1. ruthenium aluminide (Pm3̄m), Ga-for-Al substitution: RPBE (remark: not checked against measurements) formation energy relative to that of Ga's most stable site (extreme Ru-rich limit, where a native defect costs no energy) 0.00 eV, formation energy relative to that of Ga's most stable site (extreme Al-rich limit, where a native defect costs no energy) 0.40 eV, formation energy relative to that of Ga's most stable site (chemical potentials midway between their two extremes) 0.00 eV
2. NiSi (Pnma), Ga on Si's site: DFT-r2SCAN (remark: not checked against measurements) formation energy relative to that of Ga's most stable site (extreme Ni-rich limit, where a native defect costs no energy) 0.00 eV, formation energy relative to that of Ga's most stable site (extreme Si-rich limit, where a native defect costs no energy) 0.32 eV, formation energy relative to that of Ga's most stable site (chemical potentials midway between their two extremes) 0.00 eV